Calculated properties

Compound; Symmetry; System; Theory; Remark; Result
AgCsF4; No. 12; -; r²SCAN; -; "calculated density 3.94 g/cm³; energy of cohesion 3.06 eV per atom"
LiO4PrTi; No. 129; -; r²SCAN; -; average volume per atom 12.1 Å³ per atom
C2CaN2Ni; No. 166; -; r²SCAN; -; "calculated density 2.58 g/cm³; signed distance to the hull of all other phases (positive above) 410 meV per atom; energy of cohesion 5.53 eV per atom; N(EF) 0.08 per eV per atom"
Ba2CeMoO6; No. 128; -; r2SCAN+U; -; net magnetic moment μ 0.00 μB/atom
CrNa2O6Tc; No. 14; -; r2SCAN+U; -; formation enthalpy -1.92 eV per atom
BeK4Sb2; No. 166; -; HSE; -; "computed Eg^dir 1.62 eV; calculated density 2.38 g/cm³; signed distance to the hull of all other phases (positive above) -12 meV per atom"
GdPd2Ga; Pnma; -; r²SCAN; the magnetic order is undecided; net magnetic moment μ 1.83 μB/atom
RbY2SbS5; Cmc21; -; r2SCAN+rVV10; -; formation enthalpy -1.70 eV per atom
LaBi2O4Cl; P4/mmm; -; HSE06+D3; -; net magnetic moment μ 0.00 μB/atom
Nb3NiSe6; No. 182; -; GGA-PBE; -; formation enthalpy -0.79 eV per atom
Na5O8SV; No. 4; gap: HSE06, wavelength: 589, thickness: 500; r2SCAN with independent particles and HSE06's gap, at 589 nm; -; "index of refraction at λ = 589 nm (if hν is below the direct bandgap) 1.60; refractive-index anisotropy Δn at 589 nm (when below the direct energy gap) 0.010"
AsLi3Mn2Sn; No. 74; -; r²SCAN; -; "max. atomic moment 4.02 μB; magnetisation μ0M 0.00 T; FM stabilisation energy against the most favourable competing order -296 meV per magnetic atom"